Compound; Space group; System; Theory; Remark; Result
Nd3Si2O8Cl; C2/c; -; hybrid DFT (HSE06); 4f levels left out; theoretical energy band gap 6.85 eV
tetragonal Ir3NbW2; P4/mmm; -; DFT (r2SCAN); -; "ε″ (interband, 0.5 eV) 45; ε″ (interband, 0.75 eV) 16; ε″ (interband, 1 eV) 15; ε″ (interband, 1.25 eV) 18; ε″ (interband, 1.5 eV) 21; ε″ (interband, 2 eV) 29"
rhombohedral Fe5O24P6Sn; R3; -; r²SCAN+U; -; "spacing between the uppermost valence band and the next one of like spin 1.06 eV; energy separation between the spin-up and spin-down valence-band maxima 1.07 eV"
Y3PdAl3Sn2; P-62m; -; DFT (r2SCAN); -; "C_abs/V of a small sphere in water (400–700 nm) 12 μm²/μm³; C_abs/V of a small sphere in water (700–1350 nm) 4.6 μm²/μm³"
rhombohedral La2RuSr; R-3m; -; DFT (r2SCAN); -; "average volume of strontium atoms by Bader partitioning 51.0 Å3; average volume of lanthanum atoms by Bader partitioning 35.3 Å3; average volume of ruthenium atoms by Bader partitioning 32.6 Å3"
tetragonal Ca2Rh5Si2Ti; P4/mbm; -; DFT (r2SCAN); -; formation energy from the elements -0.82 eV/atom
monoclinic Ba6Bi2Ir; P2_1/c; 193Ir Mössbauer spectrum; r²SCAN+rVV10; -; Ir isomer shift δ (vs. Ir metal) 3.37 mm/s
cubic FeSi2; Fm-3m; -; DFT (r2SCAN); -; "lightness (L*) 79; a* value 4; CIE b* 35; C* value in CIELAB color space 35"